Simulation summary

We ran r2SCAN on a P(O) center in quartz (silica) in P3_221 (net magnetization 1 μB (q = +2), 2 μB (q = +1), metastable geometry for q = +1) (remark: it has rearranged away from the named sites; a lower electronic state was found; the carrier changes its orbital on the way; one vibration describes it poorly; from an extrapolated curve; such barriers missed their lab check, and real ones can be far lower) and found that its classical capture barrier from the configuration-coordinate curves (electron capture at charge +2) is 0.81 eV and its classical capture barrier from the configuration-coordinate curves (hole capture at charge +1) is 0.06 eV. We ran RPBE//r2SCAN+rVV10 on initially bare TiN(100) after substitution of 11.2 N/nm² by O (simulation cell with a 0.71 nm² cross-section parallel to the surface) (remark: the slab may be too thin) and found that its work function is 2.23 eV and its change in work function from the unmodified surface is -0.40 eV. When the C(i)-P(Si) complex in 4H-silicon carbide (4H polytype, charge +1, spin 1, on the hexagonal site of Si, about Cs symmetry, nucleus: Si with 4 C at 1.82 to 1.90 Å, 2.56 Å from the atom with the most spin) is calculated with HSE06, the net spin on the atom (in its Voronoi cell) is 0.034 electrons, the net s spin on the atom (in its PAW sphere) is 0.006 electrons, the net p spin on the atom (in its PAW sphere) is 0.006 electrons and the net d spin on the atom (in its PAW sphere) is 0.015 electrons. When the etch step *CuF + *F → CuF2(g) (the Cu is an adatom, and takes F from the terrace) on Cu(100) with 1.0×10¹⁴ cm⁻² F adsorbed on the terrace (simulation cell with a 1.01 nm² cross-section parallel to the surface) is calculated with RPBE//r2SCAN+rVV10 (remark: not checked against measurements), the reaction energy (to the adsorbed products, before desorption) is -0.26 eV. When Sn on Ga's site next to a vacancy of Zn in InGaZnO4 in P2/m (Ga and Zn ordered in rows, charge 0, spin 1/2, about C1 symmetry, nucleus: In with 6 O at 2.13 to 2.22 Å, 2.22 Å from the atom with the most spin, the lower in isotropic coupling's size of 2 such) is calculated with DD-PBE0 on HSE06 geometries (remark: this charge is never the stable one; the isotropic part lacks core polarization), the isotropic ¹¹⁵In hyperfine coupling a is -168 MHz and the axial ¹¹⁵In hyperfine coupling b (A∥ = a + 2b) is 1.27 MHz. We ran RPBE//rev-vdW-DF2 on the reaction Zr(N(CH3)2)2* → Zr(CH3NCH2)(N(CH3)2)* + H* on Si-terminated ZrSi2(021) (axes c < a < b) (remark: this method puts whole depositions too far uphill) and found that its reaction energy (each species adsorbed separately) is -0.16 eV. When gaseous FeCp (name: (cyclopentadienyl)iron) is calculated with B2GP-PLYP-D3(BJ)//ωB97X-D3(BJ) (remark: a ground state's spin is unsure), the electronic energy of the quartet relative to the sextet is 0.15 eV. We ran HISS + one-dimensional multiphonon theory with HSE06 coupling on a Mg(Hf) center in monoclinic hafnium oxide (total magnetic moment 1 μB for q = -1 and 0 μB for q = -2) (remark: one charge is never the lowest (negative U); the carrier changes its orbital on the way; the host also self-traps holes; from an extrapolated curve; near or past the s-wave limit, so it only shows fast capture; such values missed their lab check badly, and real capture can be far faster) and found that its direct multiphonon capture cross-section at 300 K (hole capture at charge -2) is 3.5e-12 cm².